Calculated properties

When an interstitial C atom close to the interface between SiO2 and 4H-SiC(1-100) (d = 1.1 Å into a-SiO2 (interface 1), coordination 1 C + 1 O for charge +2 and 1 O for charge -2) is calculated with HSE06 (remark: one site in one model; shallow levels aren't counted; includes a wider rearrangement of the stack; its rebonding leaves an atom further out short of a bond), the trap charge state in equilibrium with EF at Ev of 4H-SiC is 1 e and the stable charge state at the CBM of 4H-SiC is -1 e.